First-principles data

hexagonal Mg3Pd (No. 185), r2SCAN structure
functional: HSE
mean Fermi velocity: 8.74 ×10⁵ m/s

orthorhombic La2Zn3Ge6 (No. 63), r2SCAN structure, axes c < a < b
functional: HSE
mean Fermi velocity: 5.59 ×10⁵ m/s

cubic Zr3Al (No. 221), r2SCAN structure
functional: GGA-PBEsol
mean Fermi velocity: 4.07 ×10⁵ m/s

Zr6PtSb2 (P-62m), r2SCAN structure
functional: GGA-PBEsol
mean Fermi velocity: 3.49 ×10⁵ m/s

Sc3RuC4 (Immm), r2SCAN structure, axes a < b < c
functional: HSE
remark: the lattice has imaginary phonons at 295 K in one or more functionals
mean Fermi velocity: 4.54 ×10⁵ m/s

tetragonal Nb3Ru5B2 (No. 127), r2SCAN structure
functional: HSE
mean Fermi velocity: 5.91 ×10⁵ m/s

orthorhombic Pd3Te2 (No. 63), r2SCAN structure, axes a < c < b
functional: r²SCAN
mean Fermi velocity: 6.13 ×10⁵ m/s

LuB4 (P4/mbm), r2SCAN structure
functional: GGA-PBEsol
mean Fermi velocity: 7.05 ×10⁵ m/s

full-Heusler ScPd2Sn, r2SCAN structure
functional: LAK
mean Fermi velocity: 5.76 ×10⁵ m/s

L10 PtHg, r2SCAN structure
functional: LAK
mean Fermi velocity: 12.4 ×10⁵ m/s

Ba2Nb5O9 (P4/mmm), r2SCAN structure
functional: r²SCAN
mean Fermi velocity: 5.86 ×10⁵ m/s

monoclinic IrTe2 (No. 5), r2SCAN structure, axes b < a < c
functional: HSE
remark: without dispersion, so weakly bound layers or chains may lie too far apart
mean Fermi velocity: 6.55 ×10⁵ m/s

CaGaN (P4/nmm), r2SCAN structure
functional: LAK
mean Fermi velocity: 9.45 ×10⁵ m/s

Li2PdAl (F-43m), r2SCAN structure
functional: LAK
mean Fermi velocity: 9.89 ×10⁵ m/s

tetragonal Ca2SnGe2 (No. 127), r2SCAN structure
functional: r2SCAN + spin-orbit coupling
mean Fermi velocity: 6.66 ×10⁵ m/s

LaNiC2 (Amm2), r2SCAN structure, axes a < b < c
functional: r2SCAN + spin-orbit coupling
mean Fermi velocity: 3.40 ×10⁵ m/s

fcc Ir (Fm-3m), r2SCAN structure
functional: LAK
mean Fermi velocity: 8.95 ×10⁵ m/s

MgCu4Sn (F-43m), r2SCAN structure
functional: GGA-PBEsol
mean Fermi velocity: 8.40 ×10⁵ m/s

parkerite-type Pd3Bi2Se2, r2SCAN structure, axes c < b < a
functional: LAK
mean Fermi velocity: 6.53 ×10⁵ m/s

tetragonal LaIrAs (No. 109), r2SCAN structure
functional: GGA-PBEsol
mean Fermi velocity: 3.81 ×10⁵ m/s

rhombohedral Y3Pd4 (No. 148), r2SCAN structure
functional: HSE
mean Fermi velocity: 5.20 ×10⁵ m/s

hexagonal LuPtIn (No. 189), r2SCAN structure
functional: r2SCAN + spin-orbit coupling
mean Fermi velocity: 4.83 ×10⁵ m/s

tetragonal KRh2P2 (No. 139), r2SCAN structure
functional: r2SCAN + spin-orbit coupling
mean Fermi velocity: 6.03 ×10⁵ m/s

rhombohedral Ta2Be17 (No. 166), r2SCAN structure
functional: LAK
mean Fermi velocity: 6.52 ×10⁵ m/s